{"compound": "clean TiN(100) surface", "system": "reaction [C4H9S]* + NiCp2 → C5H5* + [C4H9S]Ni(C5H5) (NiCp2 = bis(cyclopentadienyl)nickel) at a full inhibitor layer of butanethiol (bound by BuSH → C4H9S* + ½ H2; 5.6 per nm²), less one molecule per cell,, 1.78 nm² cell, gas at 10 Pa", "method": "transition-state theory on optB88-vdW//r²SCAN+rVV10", "remark": "not checked against measurements; from a constrained structure, not a true saddle; the final products' energy is unknown; the reference layer relaxed to a lower form; with estimated vibrations", "log10 of the net rate per site in s⁻¹ at 150 °C, for this reaction in the absence of competing ones": -43.3, "log10 of the net rate per site in s⁻¹ at 250 °C, for this reaction in the absence of competing ones": -35.0, "log10 of the net rate per site in s⁻¹ at 350 °C, for this reaction in the absence of competing ones": -29.3}
{"compound": "a-HfO₂ with an OH site density of 6.7 sites/nm²", "system": "reaction [C2H5S2]* + HfCl4 → Cl* + [C2H5S2]HfCl3 at a full inhibitor layer of 1,2-ethanedithiol (bound by ethanedithiol + OH* → C2H5S2* + H2O; 3.3 per nm²), 1.19 nm² cell", "method": "r²SCAN+rVV10", "remark": "an unconfirmed saddle; one patch of a glass that a learned potential made", "Bader charge of the reacting S atom at the transition state [e]": -0.64, "Bader charge of the reacting Cl atom at the transition state [e]": -0.70}
{"compound": "tungsten (110) surface with an ordered (2×1) oxygen adlayer in three-fold hollows at half-monolayer coverage", "system": "reaction [C6H6N]* + Ru(EtCp)2 → EtCp* + [C6H6N]Ru(EtCp) (Ru(EtCp)2 = bis(ethylcyclopentadienyl)ruthenium) at a full inhibitor layer of aniline (bound by aniline → C6H6N* + ½ H2; 3.5 per nm²), less one molecule per cell,, 1.70 nm² cell", "method": "r²SCAN+rVV10", "remark": "not checked against measurements; a lower path may exist; an inhibitor lifts off the surface, over an unknown barrier; from a constrained structure, not a true saddle", "transition-state energy relative to the separated reactants [eV]": 2.50, "energy barrier with respect to the adsorbed state [eV]": 3.70}
{"compound": "clean Cu(111) surface", "system": "reaction Hf(OiPr)4 → C12H27HfO4* + H* (by C-H scission; Hf(OiPr)4 = tetraisopropoxohafnium) at a full inhibitor layer of butanethiol (bound by BuSH → C4H9S* + ½ H2; 6.1 per nm²), less one molecule per cell,, 1.48 nm² cell, gas at 10 Pa", "method": "transition-state theory on rev-vdW-DF2//r²SCAN+rVV10", "remark": "not checked against measurements; an unconfirmed saddle; with estimated vibrations", "log10 of the rate constant from the adsorbed state in s⁻¹ at 250 °C": -4.5, "log10 of the reactive sticking probability at 250 °C": -18.1}
{"compound": "a-SiO₂ with an OH site density of 4.1 sites/nm²", "system": "reaction O-H* + MoO2Cl2 → O-MoO2Cl* + HCl at a full inhibitor layer of phenol (bound by phenol + OH* → C6H5O* + H2O; 4.1 per nm²), less one molecule per cell,, 1.45 nm² cell, gas at 10 Pa", "method": "transition-state theory on ωB97M-V//r²SCAN+rVV10", "remark": "not checked against measurements; one patch of a glass that a learned potential made; the slab has a lower form; with estimated vibrations", "Arrhenius activation energy for reaction from the adsorbed state (400 °C) [eV]": 1.39, "log10 of the rate constant from the adsorbed state in s⁻¹ at 400 °C": 1.3, "log10 of the back-reaction rate constant in s⁻¹ at 400 °C": 11.0, "log10 of the reactive sticking probability at 400 °C": -11.7}
{"compound": "clean Ru(0001) surface", "system": "dicobalt hexacarbonyl tert-butylacetylene adsorbed on a full inhibitor layer of aniline (bound by aniline → C6H6N* + ½ H2; 1.9 per nm²), 1.57 nm² cell", "method": "optB88-vdW//r²SCAN+rVV10", "remark": "not checked against measurements", "molecular adsorption energy (negative if bound) [eV]": -1.29}